Q: What does PET-MAD-S 1.6 (machine-learned potential) give for monoclinic La₆Te₄SO in C2/m (under 8 GPa) (remark: without LO-TO splitting)?
A: The highest Γ-point phonon frequency is 296 cm^-1.

Task: estimate the HSE06 hybrid DFT result for tetragonal RbNaH₂Cl₄ in I422.
Answer: calculated energy gap 6.15 eV

Task: estimate the PBEsol+D3(BJ) result for GaBiIn2S6 in Cm.
Answer: heat of formation -0.59 eV/atom

Task: estimate the r2SCAN meta-GGA result for tetragonal Al₂Se₅ in I4/m (uniaxial strain ∥ [100]: +1%).
Answer: lowest optical-branch frequency at the BZ center (negative for an imaginary mode) 87.81 cm^-1, relative permittivity εr (electronic contribution, averaged over directions) 8.069 and orientationally averaged refractive index in the long-wavelength limit 2.841